First-principles data

- Y2Sc2InN5 (space group R3m): LDA theoretical maximum bandgap in the neighbourhood of the Fermi energy 0.480 eV, theoretical energy gap between occupied and unoccupied states 0.480 eV
- InGaAlSb3 (space group P3m1), (11-20) face, 6.7 Å thin film: PET-OMAD-S+D3(BJ) (machine-learned potential) E_surf 0.74 J/m2
- NbVO5 (space group Cm): r²SCAN theoretical maximum bandgap in the neighbourhood of the Fermi energy 2.105 eV, theoretical energy gap between occupied and unoccupied states 2.105 eV
- α-calcium metal, (110) face, 17.4 Å thin film: SCAN (remark: doubtful: it includes the strain energy of another functional's geometry) E_surf 0.60 J/m2
- AlB4N4P (space group R3m): GGA-PBE density of electronic states g(E) within roughly 0.4 eV on either side of the Fermi level 0.033 states/eV per atom
- Ti3AlN4 (space group P3m1), neutral N vacancy (site 3 of 4), periodic cell with 32 atoms: GGA-PBEsol density of electronic states g(E) within roughly 0.4 eV on either side of the Fermi level 0.549 states/eV per atom
- ordered Mg0.25Cd0.25Zn0.5S (space group P3m1), (11-20) face, 7.8 Å thin film: GGA-PBEsol E_surf 0.44 J/m2
- ordered Ge1.5Si1.5C (space group R3m), substitutional Sb on the Si site (next to 3 C and 1 Si), 1/12 substitution: GFN1-xTB (tight binding) density of electronic states g(E) within roughly 0.4 eV on either side of the Fermi level 0.116 states/eV per atom
- TaNb2N3 (space group Amm2), (010) surface, 5.9 Å film: r²SCAN E_surf 3.22 J/m2
- SnGeSb2Te5 (space group Cm), (010) surface, 9.3 Å film: PET-OMat-S (machine-learned potential) E_surf 0.14 J/m2
- ordered In0.5Ga0.5N (space group R3m), neutral N vacancy (next to 3 Ga and 1 In), periodic cell with 28 atoms: GGA-PBE average outward displacement of the defect's nearest neighbors 0.066 Å, maximum displacement of a host atom from its unrelaxed position 0.322 Å
- ordered TaAs0.5P0.5 (space group P-6m2), (11-20) face, 8.4 Å thin film: GGA-PBE E_surf 2.20 J/m2
- In3GaAs2Sb2 (space group Cm): GGA-PBEsol E_f -0.15 eV/atom
- Nb6CdIn (space group Pm-3): MACE-MPA-0 (machine-learned potential) E_f 0.08 eV/atom
- chalcopyrite ZGP (space group I-42d), neutral Ge vacancy, 32-atom supercell, elemental reference states: GGA-PBE ΔE_f 4.10 eV
- IrPtSi2 (space group Pmn21), (100) face, 3.5 Å thin film: LDA E_surf 1.76 J/m2